LDA predicts that NaScMnCl6 in P312 has a total magnetic moment per atom of 0.56 μB per atom. HSE06 gives Dy2AsO2 in I4/mmm a total magnetic moment per atom of 1.99 μB per atom. HISS gives Ni2AuAg3 in P4/mmm a total magnetic moment per atom of 0.35 μB per atom. r²SCAN-L gives Co2CuAl in Fm-3m (in the Rh2CuAl lattice) a total magnetic moment per atom of 0.56 μB per atom. r²SCAN+SOC predicts that FeMn in Pm-3m (remark: doubtful) has a total magnetic moment per atom of 2.49 μB per atom. LDA predicts that YMnSi in P4/nmm has a total magnetic moment per atom of 0.61 μB per atom. r²SCAN+rVV10 predicts that V2Co3 in I4/mmm has a total magnetic moment per atom of 0.43 μB per atom. PBEsol gives LaErIr2Al in C2 a total magnetic moment per atom of 0.52 μB per atom.